DFT results

Co2Ag2Al3 [Cm], (010) surface, 4.3 Å film; GGA-PBE; density of electronic states g(E) within roughly 0.2 eV on either side of the Fermi level: 1.536 states/eV per atom
MoS₂Se₂W [P3̄m1, #164]; r²SCAN+D3(BJ); cell parameter a: 3.233 Å; c lattice constant: 25.41 Å
Ge₃N₈Si₃ [R3, #146], neutral nitrogen-site vacancy (next to 3 Ge), 28-site supercell; GGA-PBEsol; mean outward displacement of first-shell atoms from the defect site: -0.136 Å; largest displacement magnitude among host-lattice atoms: 0.137 Å
galena (PbS), (110) slab, d_slab = 10.6 Å; SCAN; ionization potential: 4.55 eV; vs experiment: PbS (Fm-3m): ionisation energy 5 eV (photoemission threshold)
FeNi₃Pt₂ [P4/mmm, #123], silver at the platinum position, 25% Ag-doped; GGA-PBEsol; cell parameter a: 2.646 Å; c lattice constant: 10.56 Å; avg. dopant–NN distance (12 neighbors): 2.646 Å; volumetric strain based on volume per atom: 0.679 %
Cu; r²SCAN; density of electronic states g(E) within roughly 0.4 eV on either side of the Fermi level: 0.301 states/eV per atom
GeMgO₆SnZn [R3, #146]; RPBE; volume: 11.5 Å^3/atom
tetragonal BiBrO [P4/nmm, #129], neutral bismuth-site vacancy, supercell size: 24 atoms, reference: pure elements; r²SCAN+D4 (remark: doubtful: it includes the strain energy of another functional's geometry); defect formation enthalpy ΔHf: 7.40 eV
(101̄0)-oriented wurtzite MgO surface [P6₃mc, #186], d_slab = 5.7 Å; GGA-PBEsol; E_vac − E_CBM: 2.66 eV; vs experiment: MgO (Fm-3m): electron affinity 0.85 eV
As₂BrHf₂I [Pmm2, #25], freestanding sheet, 2-layer; DFT-LDA; calculated electronic band gap: 0.00 eV
O₄Pb₃Sn [Pm, #6], freestanding sheet, 2-layer; r²SCAN (remark: doubtful); E_vac − E_CBM: 3.31 eV
Mn₃O₈Zn₂ [P6₃mc, #186], neutral zinc interstitial, 26-site supercell; GGA-PBE; total spin moment ms of the cell: 16 μ_B; maximum spin magnetic moment on a single atom: 2.433 μ_B
Li₂NbO₆Ta [R3, #146]; GGA-PBEsol; cell parameter a: 5.138 Å; c lattice constant: 13.79 Å
(010)-oriented Pb₂Si surface [Imm2, #44], d_slab = 6.9 Å; GGA-PBE (remark: doubtful: the cells may differ in a second way, such as a distortion that only some of them made, so their differences needn't come from the stated change); mean nearest-neighbor separation: 2.727 Å; vertical distance between the film's topmost and bottommost nuclei: 4.746 Å; shortest interatomic distance: 2.425 Å
Ge₃SiSn₂ [P3m1, #156], neutral silicon-on-tin antisite defect (site 1 of 4), 36-site supercell; GGA-PBEsol; calculated E_gap (HOMO-LUMO): 0.000 eV
VO2, (100) film, about 9 Å thick; GGA-PBEsol; density of electronic states g(E) within roughly 0.2 eV on either side of the Fermi level: 0.418 states/eV per atom; spin polarisation in the vicinity of the Fermi level: 86.94 %; maximum spin magnetic moment on a single atom: 1.036 μ_B